Simulation summary

Compound, Case, Method, Remark, Result
reaction SiCl* → Cl* + Si* on Mo/Si-terminated tetragonal MoSi2(110), -, optB88-vdW//rev-vdW-DF2, not checked against measurements, "reaction energy relative to isolated adsorbed species, without coadsorbate interactions -0.45 eV"
amorphous InGaZnO4 (cooled at 270 K/ps), "O atom (neighbours Zn at 1.88 Å (which has 4 O), Zn at 1.99 Å (5 O), In at 2.09 Å (6 O), In at 2.21 Å (6 O); 2.34 Å from the defect) at interstitial H (charge 0; as H on metal; nearest metals Zn at 1.8 Å, Ga at 2.0 Å, Zn at 2.7 Å, In at 3.1 Å and Ga at 3.1 Å)", LAK on r2SCAN geometries, a learned potential made the glass; the structure isn't a minimum in HSE06; this form is never the stable one in HSE06, s-orbital spin population in the atom's PAW sphere 0.004 electrons; p-projected spin density integrated over the atomic PAW sphere 0.099 electrons
Ta in place of Al at the 180° domain wall on (10-10) in wurtzite AlN, "the zigzag inversion boundary IDB*, charge +2, one defect per 93 Å² of wall, wall moving held flat", r2SCAN on r2SCAN+rVV10 geometries, not checked against measurements, "domain-wall motion barrier without the defect, for the same wall area 3.110 eV"
dimerized Si(100)-(2×1) surface saturated with one H atom per dimer atom, "reaction Si(nPr)(OMe)3 → Si(nPr)(OMe)2* + OMe* (opening one of the surface's Si-Si bonds; Si(nPr)(OMe)3 = trimethoxy(propyl)silane), 1.18 nm² periodic slab, gas held at 10 Pa", transition-state theory on r2SCAN+rVV10, this method missed its lab check on sticking probabilities; with estimated vibrations, "log10(A / s⁻¹) for the reaction from the adsorbed state at 250 °C 9.6; log10 k_fwd (k_fwd in s⁻¹, adsorbed reactant) at 250 °C -6.9"
the gas-phase ligand exchange Ir(acac)(CO)2 + SiCl4 → IrCl(CO)2 + SiCl3OC(CH3)(CHC(CH3)(O)), acac: acetylacetonate, PBE0-D3(BJ)//ωB97X-D3(BJ), not checked against measurements, ΔH_rxn at 298 K 103.8 kJ/mol
clean m-HfO₂(-111), "one impact of a neutral 5 eV F atom, incident along the normal, aimed at a point 0.1 Å from the highest Hf atom, on a line that passes 1.69 Å from O at the top and 0.10 Å from Hf 0.9 Å below the top, slab at 0 K", r2SCAN molecular dynamics, "not checked against measurements; the total energy wasn't well conserved; one trajectory, not a mean", F kinetic energy after reflection 1.42 eV; E_f/Ei of the scattered F 28.4 %
gaseous W(CO)3⁺, "doublet, cation of: tricarbonyltungsten", ωB97M-V//ωB97X-D3(BJ), -, electronic energy difference E(quartet) − E(doublet) 0.20 eV
gaseous HfCp2(OEt)2, -, PBE0-D3(BJ), -, "electric dipole moment 0.59 D; energy of the highest occupied molecular orbital -6.33 eV; theoretical E_gap (HOMO-LUMO) 6.11 eV; zero point energy 811.6 kJ/mol; molar entropy under standard conditions of pressure, 298 K 581 J/(mol K); harmonic IR peak position of the most intense band 1192 cm-1"